* bare Ru(0001), C atom (in C2H4; bonded to 2 H and C, and to 2 Ru of the surface; one of 2 alike) of the adsorbed product of the step Et* → CH2=CH2* + H* (earlier: Et is adsorbed alone), coverage 0.99 per nm²: r2SCAN on r2SCAN+rVV10 geometries (remark: the product may have lower forms) ground-state q_Bader(C) -0.25 e, C Bader charge (core-hole state, incl. hole charge) -1.16 e, number of electrons gained by the adsorbate on core-hole formation from Bader analysis, which overestimates the charge transfer 0.79
* bare amorphous InGaZnO4, C atom (in C4H10Ga; bonded to 3 H and C; one of 2 alike) of reacted GaEt3 (split into C4H10Ga (on O) and C2H5 (on Ga)), coverage 0.86 per nm²: r2SCAN on r2SCAN+rVV10 geometries (remark: one small patch, and a learned potential made the glass; other products may be lower) ground-state q_Bader(C) -0.01 e, C Bader charge (core-hole state, incl. hole charge) -1.09 e, number of electrons gained by the adsorbate on core-hole formation from Bader analysis, which overestimates the charge transfer 0.16, highest minus lowest initial-state C 1s core-level shift (CLS) among like atoms 0.19 eV
* Si(100)-(2×1):H with H–Si–Si–H dimers, C atom (in C13H17HfO; bonded to 3 C and Hf; one of 2 alike) of the adsorbed product of the step Si-H* + Hf(MeCp)2Me(OMe) → Si-Hf(MeCp)2(OMe)* + CH4, adsorbed at an areal density of 0.85/nm²: r2SCAN on r2SCAN+rVV10 geometries (remark: the product may have lower forms) ground-state q_Bader(C) -0.16 e, C Bader charge (core-hole state, incl. hole charge) -1.26 e, number of electrons gained by the adsorbate on core-hole formation from Bader analysis, which overestimates the charge transfer 0.22, highest minus lowest initial-state C 1s core-level shift (CLS) among like atoms 0.17 eV
* clean Si-Co-Si trilayer-terminated CoSi₂(111), C atom (bonded to H, N and C) of intact adsorbed pyrrole, adsorbed at an areal density of 0.91/nm²: r2SCAN on r2SCAN+rVV10 geometries ground-state q_Bader(C) 0.44 e, C Bader charge (core-hole state, incl. hole charge) -0.74 e, number of electrons gained by the adsorbate on core-hole formation from Bader analysis, which overestimates the charge transfer 0.80
* clean Cu(111) surface, C atom (bonded to 3 H and O; one of 4 alike) of intact adsorbed Hf(OMe)4, adsorbed at an areal density of 1.14/nm²: r2SCAN on r2SCAN+rVV10 geometries ground-state q_Bader(C) 0.50 e, C Bader charge (core-hole state, incl. hole charge) -0.54 e, number of electrons gained by the adsorbate on core-hole formation from Bader analysis, which overestimates the charge transfer 0.44, highest minus lowest initial-state C 1s core-level shift (CLS) among like atoms 0.09 eV
* SiO₂ (amorphous, 4.1 surface OH per nm²), C atom (in C4H11OSi; bonded to 3 H and Si; one of 2 alike) of the adsorbed product of the step O-H* + SiMe3(OEt) → O-SiMe2(OEt)* + CH4, adsorbed at an areal density of 0.69/nm²: r2SCAN on r2SCAN+rVV10 geometries (remark: one small patch, and a learned potential made the glass; the surface is metastable, as it has a lower form; the product may have lower forms) ground-state q_Bader(C) -0.76 e, C Bader charge (core-hole state, incl. hole charge) -1.39 e, number of electrons gained by the adsorbate on core-hole formation from Bader analysis, which overestimates the charge transfer 0.08, highest minus lowest initial-state C 1s core-level shift (CLS) among like atoms 0.07 eV
* surface-hydroxylated (0001) α-Al₂O₃ (areal density of bridging OH = 15.3 nm⁻²), C atom (in a molecule with no bond to the surface; bonded to H and 2 C; one of 5 alike) of intact adsorbed aniline, adsorbed at an areal density of 0.73/nm²: r2SCAN on r2SCAN+rVV10 geometries ground-state q_Bader(C) 0.04 e, C Bader charge (core-hole state, incl. hole charge) -1.24 e, number of electrons gained by the adsorbate on core-hole formation from Bader analysis, which overestimates the charge transfer 0.07, highest minus lowest initial-state C 1s core-level shift (CLS) among like atoms 0.23 eV
* clean Mo(110) surface, C atom (in C4F4; bonded to 2 C, and to 3 Mo of the surface) of reacted hexafluorobutadiene (split into C4F4 (on Mo) and 2 × F (on Mo)), adsorbed at an areal density of 0.89/nm²: r2SCAN on r2SCAN+rVV10 geometries (remark: other products may be lower) ground-state q_Bader(C) -0.40 e, C Bader charge (core-hole state, incl. hole charge) -1.27 e, number of electrons gained by the adsorbate on core-hole formation from Bader analysis, which overestimates the charge transfer 0.92
* hydroxylated monoclinic HfO₂(001) surface (7.6 bridging OH/nm²), C atom (in C6H16HfN2; bonded to 3 H and C; one of 2 alike) of the adsorbed product of the step O-H* + O-Hf(NEtMe)3* → (O)2Hf(NEtMe)2* + HNEtMe (earlier: Hf(NEtMe)4 binds at O-H and loses NEtMe as HNEtMe), adsorbed at an areal density of 0.95/nm²: r2SCAN on r2SCAN+rVV10 geometries (remark: the product may have lower forms) ground-state q_Bader(C) -0.02 e, C Bader charge (core-hole state, incl. hole charge) -1.07 e, number of electrons gained by the adsorbate on core-hole formation from Bader analysis, which overestimates the charge transfer 0.13, highest minus lowest initial-state C 1s core-level shift (CLS) among like atoms 0.33 eV
* bare (0001) β-Si₃N₄, C atom (in C5H7O2; bonded to H and 2 C, and to Si of the surface) of reacted acetylacetone (enol) (split into C5H7O2 (on N and Si) and H (on N)), adsorbed at an areal density of 0.67/nm²: r2SCAN on r2SCAN+rVV10 geometries (remark: the surface is metastable, as it has a lower form; other products may be lower) ground-state q_Bader(C) -0.69 e, C Bader charge (core-hole state, incl. hole charge) -1.25 e, number of electrons gained by the adsorbate on core-hole formation from Bader analysis, which overestimates the charge transfer 0.45
* p(2×2)-O/Ir(111) (0.25 ML, fcc hollow), C atom (bonded to O and 2 C, and to O of the surface) of intact adsorbed hexafluoroacetylacetone (enol), adsorbed at an areal density of 0.98/nm²: r2SCAN on r2SCAN+rVV10 geometries (remark: a bond of the surface opens) ground-state q_Bader(C) 1.15 e, C Bader charge (core-hole state, incl. hole charge) 0.07 e, number of electrons gained by the adsorbate on core-hole formation from Bader analysis, which overestimates the charge transfer 1.18
* clean RuAl(110) slab, C atom (bonded to 3 H and Si; one of 3 alike) of intact adsorbed SiMe3(OMe), adsorbed at an areal density of 1.00/nm²: r2SCAN on r2SCAN+rVV10 geometries (remark: at best metastable, as a reacted form is lower) ground-state q_Bader(C) -0.74 e, highest minus lowest initial-state C 1s core-level shift (CLS) among like atoms 0.34 eV